With DD-PBE0 on HSE06 geometries, we obtain for N(O)–Nb(Hf) in monoclinic HfO2 (charge +1, spin 1/2, on the O site with 3 Hf at a mean 2.08 Å, about C1 symmetry, nucleus: O with 3 Hf at 2.17 to 2.27 Å and 1 Nb at 2.20 Å, 2.85 Å from the atom with the most spin) (remark: this charge is never the stable one) an isotropic hyperfine interaction with the oxygen-17 nucleus of -7.67 MHz, an anisotropic ¹⁷O hyperfine coupling constant b (A∥ = a + 2b) of -3.92 MHz, a ¹⁷O quadrupolar coupling constant C_Q of -1.69 MHz and a net unpaired spin inside the atomic Voronoi polyhedron of 0.023 electrons.
Calculations on Cl(O)–N(O) in corundum (Al2O3) (charge +1, spin 1/2, about C1 symmetry, nucleus: O with 4 Al at 1.86 to 1.98 Å, 2.71 Å from the atom with the most spin) with PBEsol on HSE06 geometries yield an isotropic hyperfine interaction with the oxygen-17 nucleus of -2.20 MHz, an anisotropic ¹⁷O hyperfine coupling constant b (A∥ = a + 2b) of -3.85 MHz, a ¹⁷O quadrupolar coupling constant C_Q of 2.10 MHz and a net unpaired spin inside the atomic Voronoi polyhedron of 0.022 electrons.
With HSE06, we obtain for the point defect Ni(Zr) in monoclinic ZrO2 in P21/c (charge +1, spin 1/2, about C1 symmetry, nucleus: O with 1 Ni at 1.93 Å and 2 Zr at 2.42 to 2.47 Å, with the most spin) (remark: a lower, rearranged state exists) an isotropic hyperfine interaction with the oxygen-17 nucleus of -57.0 MHz, an anisotropic ¹⁷O hyperfine coupling constant b (A∥ = a + 2b) of -132 MHz, a ¹⁷O quadrupolar coupling constant C_Q of -13.3 MHz, a η of 0.83, a net unpaired spin inside the atomic Voronoi polyhedron of 0.934 electrons and a net s-electron spin within the atom's projector augmented-wave sphere of 0.014 electrons.
With r2SCAN on HSE06 geometries, we obtain for Al(Zr)–Ta(Hf) in ordered Hf0.5Zr0.5O2 in Pc (polar orthorhombic phase, Hf and Zr in alternate (001) planes, charge +1, spin 1/2, about C1 symmetry, nucleus: O with 1 Al at 1.98 Å, 1 Zr at 2.04 Å and 1 Hf at 2.15 Å, 2.43 Å from the atom with the most spin) (remark: a lower, rearranged state exists; in a test radical the isotropic part was over 25% off the all-electron value) an isotropic hyperfine interaction with the oxygen-17 nucleus of -32.0 MHz and an anisotropic ¹⁷O hyperfine coupling constant b (A∥ = a + 2b) of -25.5 MHz.